Calculated properties

Ni(111) bonded to Ti-terminated PbTiO3(100) (tetragonal perovskite type); r2SCAN+rVV10 with HSE06 band edges; Schottky barrier to the conduction band: 0.95 eV
Nb3Pb in contact with GaN(000-1); r2SCAN with HSE06 band edges (remark: this method failed its lab check); Schottky barrier to the conduction band: 0.99 eV; Schottky barrier to the valence band: 2.16 eV
GaS monolayer contacted by Pb(111); r2SCAN+rVV10 with HSE06 band edges (remark: this method failed a lab check: a barrier's change between two contacts, against spectra); Schottky barrier to the conduction band: 0.492 eV; Schottky barrier to the valence band: 2.782 eV
ZrSi2 in contact with Si(110), with interfacial As; r2SCAN with HSE06 band edges (remark: this method failed its lab check); Schottky barrier to the conduction band: 0.40 eV; Schottky barrier to the valence band: 0.72 eV